At the hybrid DFT (HSE06) level, MgSnSe2 (space group R-3m) shows a theoretical electronic band gap of 0.76 eV.

According to DFT-PBEsol, monoclinic BiSbTi₄O₁₁ (space group Cm, #8) has a theoretical electronic band gap of 1.91 eV.

At the hybrid DFT (HSE06) level, tetragonal Ca₈Cu₃Ag (space group P422, #89) shows a theoretical electronic band gap of 0.00 eV.

According to hybrid DFT (HSE06), triclinic Cu₂InAlS₂Se₂ (space group P1, #1) has a theoretical electronic band gap of 1.77 eV.

At the DFT (r2SCAN) level, hexagonal Mg₃Ru (space group P6₃/mmc, #194) shows a theoretical electronic band gap of 0.00 eV.

At the hybrid DFT (HSE06) level, CsKPdC2 (space group P3m1) shows a theoretical electronic band gap of 2.51 eV.

At the SCAN+rVV10 level, rhombohedral Hg₂Zn₃SSe₄ (space group R3m, #160) (remark: doubtful: the gap is so narrow that the bands may be crossed or inverted) shows a theoretical electronic band gap of 0.14 eV.

At the DFT (LDA) level, cubic Cs₂RbAlF₆ (space group Fm3̄m, #225) shows a theoretical electronic band gap of 6.45 eV.

According to BEEF-vdW, Hf2SnBiSb2 (space group Cm) has a theoretical electronic band gap of 0.00 eV.

According to r²SCAN+D3(BJ), rhombohedral ZrSn₃Se₈ (space group R3̄m, #166) (remark: doubtful: the gap is so narrow that the bands may be crossed or inverted) has a theoretical electronic band gap of 0.14 eV.

At the hybrid DFT (HSE06) level, monoclinic Cu₂ZnSnS₂TeSe (space group Cm, #8) shows a theoretical electronic band gap of 0.75 eV.

According to HSE03+SOC, HfV2Al4 (space group I4/mmm) (on the lattice of HfV2Ga4) has a theoretical electronic band gap of 0.00 eV.

At the hybrid DFT (HSE06) level, Al7NAs6 (space group R3m) shows a theoretical electronic band gap of 0.76 eV.

According to hybrid DFT (HSE06), rhombohedral SnGe₃ (space group R3m, #160) has a theoretical electronic band gap of 0.00 eV.

At the TASK level, orthorhombic SnPb₃STeSe₂ (space group Pmm2, #25) (-1% axial strain in the [100] direction) shows a theoretical electronic band gap of 0.98 eV.

At the DFT-PBEsol level, rhombohedral Ga₂AsSb (space group R3̄m, #166) shows a theoretical electronic band gap of 0.00 eV. Experiment gives GaAs0.5Sb0.5 (alloy, F-43m) a band gap of 0.81 eV.

At the HISS level, SrMgZn (space group P4/nmm) shows a theoretical electronic band gap of 0.00 eV.

According to rVV10, monoclinic Hf₂SnSe₅Te (space group Cm, #8) has a theoretical electronic band gap of 0.00 eV.

According to hybrid DFT (HSE06), hexagonal Ga₂S₃ (+2% biaxial strain parallel to (0001), zero out-of-plane strain) has a theoretical electronic band gap of 2.88 eV. Experimentally, unstrained Ga2S3 (α, monoclinic, Cc) has an optical gap of 3.44 eV.

According to DFT-PBEsol, hexagonal HfTi₂ (space group P6̄2m, #189) has a theoretical electronic band gap of 0.00 eV.

According to hybrid DFT (HSE06), NaCa2PO (space group P4/mmm) has a theoretical electronic band gap of 1.82 eV.

At the hybrid DFT (HSE06) level, tetragonal Al₄NiZn₃ (space group P4/mmm, #123) shows a theoretical electronic band gap of 0.00 eV.

According to DFT-PBEsol, Cu2CdGeTe2Se2 (space group C2) has a theoretical electronic band gap of 0.00 eV.

According to hybrid DFT (HSE06), tetragonal NbW (space group P4/nmm, #129) has a theoretical electronic band gap of 0.00 eV.